DFT results

Crystal & Symmetry & System & Method & Remark & Result \\
\hline
ruthenium monosilicide & Pm-3m & O_i migration, rate-limiting transition state for 3D diffusion, O with 1 Si and 2 Ru neighbors & r²SCAN & - & nearest O–Si separation 1.69 Å; nearest O–Ru separation 1.97 Å; separation of the oxygen atom from the closest ideal O-neighboring silicon lattice site 1.49 Å; O jump distance 1.13 Å \\
asymmetric 104° (2 -3 5)/(-1 0 -1) GB in MnP-type NiSi with interstitial O & - & site at rank 2 of 156 in descending stability according to a machine-learned interatomic potential, solute atoms per area 0.79 nm⁻² & r²SCAN & may depend on the cell's size & nearest-neighbour O–Si spacing (minimum) 1.62 Å; Voronoi cell volume of the O solute 13.4 Å3 \\
dipalladium silicide & P-62m & oxygen interstitial defect (O_i), alternative low-energy site, O coordinated by 2 Si, 1.75 Å from the nearest ideal Si position & r²SCAN & - & nearest O–Si separation 1.71 Å \\
iridium monosilicide & Pnma & oxygen interstitial defect (O_i), another low-lying interstitial site, oxygen adjacent to 2 silicon and 1 iridium atoms, 1.39 Å from the nearest silicon position in the perfect crystal & r²SCAN & - & nearest O–Si separation 1.65 Å; nearest O–Ir separation 2.02 Å \\
dinickel silicide & Pnma & O_i migration, O at the maximum of the energy profile for [010] diffusion, with 1 Si and 2 Ni as neighbors & r²SCAN & - & nearest O–Si separation 1.65 Å; nearest O–Ni separation 1.92 Å; separation of the oxygen atom from the closest ideal O-neighboring silicon lattice site 1.21 Å; O jump distance 1.85 Å \\